Calculated properties

isolated neutral K–Mo diatomic system, spin treatment: unrestricted, state: lowest found / scalar-relativistic r²SCAN / net unpaired electron count at an internuclear distance of 0.6 Å 1 / net unpaired electron count at an internuclear distance of 0.7 Å 1 / net unpaired electron count at an internuclear distance of 0.8 Å 1 / net unpaired electron count at an internuclear distance of 0.9 Å 1 / net unpaired electron count at an internuclear distance of 1 Å 3 / net unpaired electron count at an internuclear distance of 1.1 Å 3
N on O's site in amorphous Ga-Zn oxide (Ga:Zn = 1:1), at an O site originally bonded to Ga at 1.84 Å, Ga at 1.89 Å, Zn at 1.91 Å / HSE06 (remark: a learned potential made the glass; not checked against measurements, and a related check on crystals missed; a single hole may be bound too weakly; one site in one model) / correlation energy U including structural relaxation 0.41 eV
F in place of one Rh atom 2.3 Å below the Al/Rh-terminated RhAl(110) surface, F relaxes off the site / BEEF-vdW on rescaled rev-vdW-DF2 geometries (remark: the same calculation in rev-vdW-DF2 missed its lab check on pure metals; metastable, as the impurity lies over 1 eV lower away from the site) / substitutional formation energy E<sub>f</sub> (μ_F from gaseous HF minus 1/2 H<sub>2</sub>, μ_Rh from bulk solid Rh) 2.66 eV / ΔE<sub>seg</sub> (this site minus the equivalent site at 4.3 Å depth) -0.57 eV
stack of α-In2Se3 (fourfold side down), α-In2Se3 (fourfold side up) and α-In2Se3 (fourfold side down) (bottom to top) in AbBcA BcAaB AbBcA stacking, bottom-up stacking notation, uppercase anions / rev-vdW-DF2 (remark: not checked against measurements) / a (fixed at the monolayer value) 4.057 Å / interlayer binding energy E<sub>b</sub> per interface 16.66 meV Å⁻² / potential step ΔV (upper minus lower vacuum) -1166.1 mV / P_2D (out of plane, positive upward) -10.325 pC/m
rutile phase of TiO<sub>2</sub>, (110) film at +0.5% biaxial strain, space group Ima2, the ideal rutile cell's axes a ≤ b / PBEsol (remark: the same calculation in r2SCAN+rVV10 missed its lab check; r2SCAN+rVV10 missed a lab check of how strain shifts anatase's soft mode; undoped rutile TiO2 comes out much too soft) / a-axis soft-mode frequency 85 1/cm / soft-mode frequency along the b axis 85 1/cm / soft-mode frequency ω<sub>s</sub> in the c direction 56 1/cm / fraction of the a-axis ionic permittivity due to the soft mode 0.20 / fractional soft-mode contribution to ε<sub>ion</sub> along b 0.20 / soft-mode fraction of the ionic dielectric constant along c 0.69
elementary step MoO<sub>2</sub>Br<sub>2</sub>* → MoOBr<sub>2</sub>* + O* on Br-covered Mo(110) with 3.6 preadsorbed Br atoms per nm², cell cross-section 1.12 nm^2 / rev-vdW-DF2 (remark: the layer rearranges into a higher form than its reference, and a lower one may exist) / Mo-O bond length in the transition state (breaking bond) 2.67 Å / ν<sub>imag</sub> of the transition state (magnitude, slab frozen) 79 1/cm / net adsorbate charge at the transition state from Bader analysis -2.22 e / ΔE<sub>ZPE</sub>‡ for the forward reaction -0.02 eV
Ta (Im-3m), in shear on (112) along [-1-11], other stresses relaxed / PBEsol (remark: the same calculation in r2SCAN missed its lab check; in r2SCAN an instability sets in before the peak) / τ<sub>ideal</sub> (true shear stress, first peak) 6.97 GPa
gas-phase reaction InH2Et → InHEt + H / a collision-limit estimate on ωB97M-V//PBE0-D3(BJ) (remark: not checked against measurements) / upper bound on log10(k∞/s⁻¹) at 200 °C -16.6 / upper bound on log10(k∞/s⁻¹) at 300 °C -10.8 / upper bound on log10(k∞/s⁻¹) at 400 °C -6.7
the reaction Ir(CH2CHCH2)2(CH2CCH2)* → Ir(CH2CHCH2)2* + CH2CCH2* on Ir(211) / harmonic transition-state theory on RPBE//rev-vdW-DF2 / lg(k<sub>fwd</sub>/s⁻¹) at 200 °C 13.0 / lg(k<sub>fwd</sub>/s⁻¹) at 300 °C 13.1 / lg(k<sub>fwd</sub>/s⁻¹) at 400 °C 13.1 / log₁₀(k_−1/s⁻¹), reverse step, per site with θ = 1 for each reacting adsorbate, T = 300 °C 7.0
CH<sub>3</sub>-functionalized a-SiO<sub>2</sub> with 4.1 Si-CH<sub>3</sub> sites per nm², C atom (in C7H6O; bonded to 3 C) of reacted benzaldehyde (turned into C8H9O (with CH3 from the slab, on Si)), adsorbate coverage of 0.69 per nm² / PBEsol ΔSCF on r²SCAN+rVV10 geometries (remark: its lab check passed, but had no case like this; one small patch, and a learned potential made the glass; other products may be lower) / C 1s BE (vs. E<sub>vac</sub> of the adsorbate-free surface, one-point calibration to experiment) 289.28 eV
(100) face of bare copper, ordered monolayer of the alkyne C6H10 (R-C≡CH → RCC* + ½ H2, R = butyl), areal density 5.26 nm⁻², 2-molecule supercell / optB88-vdW on rev-vdW-DF2 geometries (remark: not checked against measurements) / ΔE<sub>rxn</sub> per molecule (vs uncoated surface + gas, negative if favourable) -1.31 eV
P42/nmc tetragonal ZrO<sub>2</sub> containing 12.5% gallium and 12.5% niobium on the metal sites, cell and ions relaxed to zero stress, single Zr<sub>24</sub>Ga<sub>4</sub>Nb<sub>4</sub>O<sub>64</sub> SQS cell / r2SCAN (remark: the same calculation in r2SCAN+rVV10 missed its lab check; the tetragonal cell is distorted, and is tetragonal only on average) / total energy relative to monoclinic 22.9 meV per formula unit
fluorinated α-Al2O3(1-102), with 8.2 terminal F and 8.2 bridging F per nm², band of the Al-F stretch of F bonded to Al (the lower in wavenumber of 2 such; 9 modes per cell), supercell cross-section 1.2 nm² / r²SCAN+rVV10 (remark: such values missed their lab check in r2SCAN+rVV10) / minimum harmonic wavenumber among the band's modes 886 1/cm / harmonic vibrational frequency of the band's highest mode 908 1/cm
a free-standing (111) film of 10 cation layers cut from polar orthorhombic (Pca21) ZrO2, polar axis c, bare / r²SCAN+rVV10 (remark: not checked against measurements) / polar displacement ratio u<sub>mid</sub>/u<sub>bulk</sub> (mid-film component along u<sub>bulk</sub>) 71 % / in-plane cation–anion polar displacement magnitude δ<sub>∥</sub> at the film center 0.212 Å / cation off-centring towards the positive face, measured relative to the anions at the film centre 0.060 Å
the reaction MoCl4* → MoCl3* + Cl* on Si-terminated hexagonal MoSi2(10-11) / r²SCAN+rVV10//rev-vdW-DF2 (remark: this method puts whole depositions too far uphill; the surface itself rearranges) / reaction energy with each species adsorbed separately -1.05 eV
interstitial Al atom in fluorinated silicate glass (SiOF) containing 7% F, energetically preferred site of each cell, arithmetic mean over cells / DD-PBE0 on r²SCAN geometries (remark: not checked against measurements; the glass is a bond-switching model) / charge-state transition level (+3/+1) referenced to the VBM 4.56 eV / charge-state transition level (+1/0) referenced to the VBM 6.96 eV